Simulation summary

We ran optB88-vdW//r²SCAN+rVV10 on HfI4 adsorbed on clean Ru(0001) surface (1.01 nm² cell) (remark: not checked against measurements) and found that its adsorption energy for molecular (undissociated) adsorption, negative if favourable is -4.68 eV. When the aqueous half-reaction [Ce(HO2)3(H2O)4]⁺ + e⁻ ⇌ [Ce(HO2)3(H2O)3] + H2O (ligand, in any protonation state: peroxide) is calculated with r²SCAN-D4/SMD//B3LYP-D4 with 12 explicit outer waters (remark: the method's mean absolute error on like measurements is 0.30 V; Ce's f orbital was held fixed, which can move it by several kJ/mol), the standard potential E° vs. SHE is -0.09 V. When the Ge–H oxidation reaction between the germanium model cluster Ge(GeH$_{3}$)F$_{2}$-H and H$_{2}$O$_{2}$ in water (3 further explicit waters, etchant at 1 mol/L, multistep oxidation) is calculated with r²SCAN-D4/SMD//B3LYP-D4 (remark: this method missed its lab check), the ΔG of the reactant complex vs. separated reactants (25 °C) is 20.6 kJ/mol, the Gibbs energy of the addition intermediate at 25 °C measured from the isolated reactants is 32.3 kJ/mol, the ΔG(TS2) vs. separated reactants (H–O forming, Ge–H and O–O breaking, 25 °C) is 87.5 kJ/mol and the ΔG(separated reactants → product complex) at 25 °C is -369.4 kJ/mol. When interstitial O in monoclinic HfO2 [P21/c] (charge -2, C1 symmetry, atom: the defect's O, with 3 Hf and 4 O as neighbours) is calculated with PBEsol at r²SCAN's lattice, the ω$_{E}$ (stiffest axis, all other atoms clamped) is 599 cm-1.